DFT results

Cu2CdSnSeS3 in Cm, (010) surface, ending in half a plane of CuS over CdSnSeS, from the bulk band edges | r²SCAN | valence band maximum below the vacuum level 5.62 eV
Ca2Zr7O16 in R-3, (11-23) facet, top layer 5 O, then 3 O, from the bulk band edges | HSE | valence band maximum below the vacuum level 7.56 eV
Bi4CoAl7O18 in P2, (001) surface, ending in Bi (out of BiAl) over 2 O, Al (out of BiAl), O, O and CoAlO, from the bulk band edges | HSE | valence band maximum below the vacuum level 6.20 eV
SrNi2(PO4)2 in P-1, (010) facet, top layer NiO, then O, O, P and O, from the bulk band edges | HSE | valence band maximum below the vacuum level 7.62 eV
AgCu2PSe4 in I-42m, (110) facet, top layer Se, then 2 Cu, from the bulk band edges | HSE | valence band maximum below the vacuum level 6.10 eV
Sr6NbO8 in Fm-3m, (111) facet, top layer a half-occupied layer of Sr, then O, from the bulk band edges | HSE | valence band maximum below the vacuum level 3.16 eV
SrMn2As2 in I4/mmm, (001) facet, top layer a half-occupied layer of Sr, then As, from the bulk band edges | HSE (remark: The ionisation energy lies outside the usual range, so it may be wrong) | valence band maximum below the vacuum level 2.05 eV
BaNi2S4 in P21/m, (001) surface, ending in half a plane of BaS over BaS, from the bulk band edges | r²SCAN | valence band maximum below the vacuum level 3.93 eV
K4ThMo4O16 in I41/a, (100) facet, top layer O (out of MoO), then K, O, Mo (out of MoO) and 2 O, from the bulk band edges | HSE | valence band maximum below the vacuum level 8.00 eV
CuGa2AsTe2 in I-4m2, (001) surface, ending in half a plane of Cu over Te, from the bulk band edges | HSE | valence band maximum below the vacuum level 4.78 eV
CuAlTeSe in Cc, (11-1) facet, top layer Cu, then Se, from the bulk band edges | HSE | valence band maximum below the vacuum level 5.60 eV
CuCo(PO4)2 in P21/m, (010) facet, top layer O, then O and CuCoP2O4, from the bulk band edges | r²SCAN | valence band maximum below the vacuum level 8.12 eV